crystal, symmetry, functional, remark, result
Ag5Sr, "P6/mmm, No. 191", HSE06 hybrid DFT, -, density of states within about 0.2 eV of the Fermi energy 0.382 states/eV per atom
AlTi2Si, "P4/mmm, No. 123", HSE12, without LO-TO splitting, ω_max(Γ) 365 1/cm